First-principles data

* HfV₄Mo₅ [P4/mmm, no. 123]: r2SCAN N(EF) 0.88 per eV per atom
* TlPbBr₃ [R3c, no. 161]: r2SCAN+rVV10 E_form -0.97 eV per atom
* C7H9BrCuN [C2/c]: r2SCAN+rVV10 E_above_hull 156 meV atom⁻¹, E_coh 4.61 eV per atom, crystal density 2.18 g/cm^3
* Ti₃Mn₅B₂ [P4/mbm, no. 127]: r2SCAN shortest Mn–B bond length 2.13 angstrom, shortest Ti–Mn bond length 2.54 angstrom, shortest Ti–B bond length 2.57 angstrom
* fluor-buergerite (NaFe₃Al₆Si₆O₂₁(BO₃)₃F): r2SCAN+U 2p-projected electron count per B site in the occupied bands 1.0, occupied B 2p band centre relative to the VBM -5.10 eV, 2p-projected electron count per O site in the occupied bands 5.1, occupied O 2p band centre relative to the VBM -3.24 eV, 2p-projected electron count per F site in the occupied bands 5.7, occupied F 2p band centre relative to the VBM -3.95 eV
* Ba2Au3InSn4 [P-4m2]: r2SCAN magnitude of CQ(In) 191 MHz, frequency of the uppermost In NQR line 31.9 MHz
* Mg2NbBO6 [Pnma]: r2SCAN shifted to the HSE06 gap static index of refraction (electronic only) 1.90, high-frequency relative permittivity 3.60, refractive index at a wavelength of 589 nm 1.93, optical birefringence (λ → ∞) 0.080, 589 nm birefringence 0.088, reciprocal dispersive power 40
* Y₃UO₇ [Cmcm, no. 63]: r2SCAN+U NV (300 K) 8e+20 per cm³, energy separation to the next valence band of the same spin 0.00 eV, energy offset to the valence-band maximum of the other spin channel 0.91 eV